First-principles data

[r2SCAN] Hf2CuGe [P21/m]: states at Fermi level with spin-orbit coupling = 0.73 per eV per atom
[r2SCAN] cubic Ni₂PtSe₄ [Fd3̄m, No. 227]: states at Fermi level with spin-orbit coupling = 0.49 per eV per atom
[r2SCAN+rVV10] monoclinic Ag₂PbPdBr₈ [P2/m, No. 10]: states at Fermi level with spin-orbit coupling = 0.32 per eV per atom
[r2SCAN] Sc2W3Si4 [P21/c]: states at Fermi level with spin-orbit coupling = 0.29 per eV per atom, cohesive energy with spin-orbit coupling = 6.06 eV/atom
[r2SCAN] orthorhombic La₃RuAu [Pnma, No. 62]: states at Fermi level with spin-orbit coupling = 0.65 per eV per atom
[r2SCAN] tetragonal SrCuAuGe₂ [I4̄m2, No. 119]: states at Fermi level with spin-orbit coupling = 0.30 per eV per atom
[r2SCAN] tetragonal BiInTaO₆ [P4₂nm, No. 102]: states at Fermi level with spin-orbit coupling = 0.19 per eV per atom
[r2SCAN+rVV10] rhombohedral MnTeS [R3̄m, No. 166]: states at Fermi level with spin-orbit coupling = 0.30 per eV per atom
[r2SCAN] SrScPt2In [I-4m2]: states at Fermi level with spin-orbit coupling = 0.54 per eV per atom
[r2SCAN+rVV10] orthorhombic InTa₂Se₄ [Imm2, No. 44]: states at Fermi level with spin-orbit coupling = 0.37 per eV per atom
[r2SCAN] monoclinic MnAu₆Ga₂ [C2/c, No. 15]: states at Fermi level with spin-orbit coupling = 0.30 per eV per atom
[r2SCAN] SrPd4CuSn2 [R-3m]: states at Fermi level with spin-orbit coupling = 0.47 per eV per atom
[r2SCAN+rVV10] cubic SrCa₃Sb₃ [P2₁3, No. 198]: states at Fermi level with spin-orbit coupling = 0.67 per eV per atom
[r2SCAN] Pt2AuIn4 [R-3m]: states at Fermi level with spin-orbit coupling = 0.38 per eV per atom
[r2SCAN] orthorhombic MgIrIn₄ [Pmma, No. 51]: states at Fermi level with spin-orbit coupling = 0.30 per eV per atom
[r2SCAN] orthorhombic Y₂AgSn [Amm2, No. 38]: states at Fermi level with spin-orbit coupling = 0.50 per eV per atom